1. GeS4Se4Sn2Zr (C2, no. 5): PET-OMAD-S (machine-learned potential) formation energy -0.47 eV per atom
2. TaO2F (tantalum dioxyfluoride) (P4/mmm, no. 123), under uniaxial strain of -2.4% in the [001] direction: PET-MAD-S 1.6 (machine-learned potential) volume 14.8 Å³ per atom